Compound, Space group, Functional, Remark, Formation energy [eV/atom]
PbSeTe2Zn2, "Cm, no. 8", DFT (LDA), doubtful: it includes the strain energy of another functional's geometry, -0.30